Computed values

At the r²SCAN+rVV10 level, Cs₂CoCrO₄ (space group I4̄, no. 82) shows an E_form of -1.82 eV/atom.
According to DFT (r2SCAN), K3NaMo2O8 (space group P-3m1) has an E_form of -2.27 eV/atom.
According to r²SCAN+D4, AlPNCl₅ (space group P1̄, no. 2) has an E_form of -1.25 eV/atom.
According to hybrid DFT (HSE06), RbSrYF₆ (space group P6̄, no. 174) has an E_form of -3.89 eV/atom.
At the r²SCAN+rVV10 level, K₂CuCl₃F (space group Amm2, no. 38) shows an E_form of -1.87 eV/atom.
At the r²SCAN+U level, NiFe₂O₄ (space group Ima2, no. 46) shows an E_form of -1.48 eV/atom. Experiment gives NiFe2O4 (Fd-3m) a formation enthalpy of -1084 kJ/mol (298 K).
At the DFT (r2SCAN) level, TiAl2Si (space group I4/mmm) shows an E_form of -0.41 eV/atom.
At the r²SCANh level, Ge₂ON₂ (space group Cmc2₁, no. 36) shows an E_form of -0.67 eV/atom.
At the DFT-PBE level, Sc₁₀GaO₉ (space group R3̄m, no. 166) shows an E_form of -2.65 eV/atom.
At the r²SCAN+rVV10 level, Cu₃PO₄ (space group I4̄2m, no. 121) (non-spin-polarized) shows an E_form of -1.21 eV/atom.
At the DFT (r2SCAN) level, SrCoFeO₄ (space group Cc, no. 9) shows an E_form of -1.95 eV/atom.
According to DFT (r2SCAN), TiVB₃ (space group Cmcm, no. 63) has an E_form of -1.01 eV/atom.
At the r²SCAN+rVV10 level, KBe₂F₅ (space group I4₁, no. 80) shows an E_form of -3.43 eV/atom.
According to DFT (r2SCAN), Li3MoBr6 (space group P-62m) has an E_form of -1.34 eV/atom.
According to DFT (r2SCAN), YCo₂B₆ (space group Cmmm, no. 65) has an E_form of -0.44 eV/atom.
At the DFT-PBE level, ZrCo6Ge6 (space group P6/mmm) shows an E_form of -0.32 eV/atom.
At the hybrid DFT (HSE06) level, TlHgF3 (space group Cmcm) shows an E_form of -1.61 eV/atom.
According to r²SCAN+rVV10, Cs₂PdI₂Br₄ (space group I4/mmm, no. 139) has an E_form of -1.11 eV/atom.
According to DFT (r2SCAN), CsSH (space group P4mm, no. 99) has an E_form of -0.92 eV/atom. Experimentally, CsSH (Pm-3m) has a formation enthalpy of -263 kJ/mol (298 K).
At the r²SCAN+U level, NaFeF₆ (space group R3̄, no. 148) shows an E_form of -2.18 eV/atom.
According to r²SCAN+rVV10, Li₃ZnInSi₂ (space group I2₁2₁2₁, no. 24) has an E_form of -0.22 eV/atom.
According to DFT-PBEsol, NaZr₂S₄ (space group R3̄m, no. 166) has an E_form of -1.58 eV/atom.
According to DFT (r2SCAN), CrVS₃ (space group P3̄1c, no. 163) has an E_form of -1.14 eV/atom.
According to HSEsol, Cs₂AgCl₄ (space group Cmmm, no. 65) has an E_form of -1.44 eV/atom.